DFT results

According to rev-vdW-DF2 on r²SCAN+rVV10 geometries, the reaction Ta-O + H2 → Ta-H + H-O of one molecule with one Ta-O bond in vitreous Ta2O5 (single typical site: bond length 2.05 Å, Ta under attack with 6 O neighbors, departing O with 3 Ta neighbors and angles to the bond of 108° and 124°) (remark: not checked against measurements; a learned potential made the glass; the search is unsure in glasses with a metal) has an insertion energy of the intact molecule from the gas phase to a site beside the bond in the empty glass of 0.60 eV. According to PBE0-D3(BJ)//ωB97X-D3(BJ), the gas-phase dissociative ionization e⁻ + AsH(OMe) → As(OMe)⁺ + H + 2 e⁻ (remark: not checked against measurements) has a thermochemical threshold at 0 K of 10.84 eV. According to HSE06-D3(BJ)//r²SCAN+rVV10, the reaction H(g) + H* → H2(g) (abstraction by a radical) at a surface Si atom on Si(111) surface with H termination (A = 1.15 nm² per surface cell) (remark: not checked against measurements) has an energy of the separated products relative to the separated reactants of -1.10 eV, an energy of the adsorbed products relative to the separated reactants, before desorption of -1.15 eV and an energy of desorption of the gaseous product of 0.05 eV. At the HSE06-D3//r²SCAN+rVV10 level, AlMe2Cl adsorbed on bare α-Al2O3(1-102) (coverage 0.82 per nm², intact) (remark: not checked against measurements) shows an adsorption energy with respect to 1/2 (AlMe2Cl)2(g) of -2.56 eV.